DFT results

Within RPBE on r2SCAN geometries, Hf-for-W substitution in amorphous WSi₂ (sample mean, one value per site) (remark: not checked against measurements; a learned potential made the glass; only 2 sites gave a value; sites were chosen for an easy hop of the host's atom) is found to have a solute–vacancy binding energy for an adjacent W vacancy (positive = attraction) of -0.12 eV.

The etch step *Cu + *OH + HCl(g) → *Cu-Cl + H2O(g) (HCl turning OH into H2O; once the site has reacted with 1 HCl) on pristine Cu₂O(111) (1.24 nm² surface cell) was studied in r2SCAN+rVV10 (remark: other bonds change too; the saddle covers only a later part of the step; the surface is metastable, as it has a lower form), where its change in zero-point energy from the adsorbed reactant to the transition state equals -0.02 eV and its vibrational zero-point correction to the saddle-point energy relative to the infinitely separated reactants equals -0.01 eV.

the first intermediate along the Si–N bond-breaking pathway for Si(NHSiH₃)₂(NH₂)-NH₂ (SiN_x cluster model) + H₃PO₄ in water (3 further explicit waters, etchant at 1 mol/L, associative path; at this point: adduct) was studied in B3LYP-D4/C-PCM, where its length of the Si–N bond to the leaving group equals 1.755 angstrom, its length of the new Si-O bond equals 1.820 angstrom and its entering group–reaction centre–leaving group bond angle equals 93 degrees.

Within ωB97M-V/C-PCM//B3LYP-D4, the aqueous cleavage of the Ti-N bond of Ti(NH2)3-NHTi(NH2)3 (a cluster model of a nitrogen-rich nitride of Ti) by HCl (3 further explicit waters, etchant at 1 mol/L, its parts already together, direct path with no adduct) (remark: this method missed its lab check; includes the metal's uptake of water; the metal may hold too few waters; forms with a further bridge, which can be much lower, were left out) is found to have a G(reactant complex) − G(separated reactants) at 25 °C of -433.4 kJ/mol, a Gibbs energy of the activated complex for titanium–nitrogen bond rupture minus that of the isolated reactants at 25 °C of -365.6 kJ/mol and a Gibbs free energy of the product complex relative to the separated reactants at 25 °C of -386.8 kJ/mol.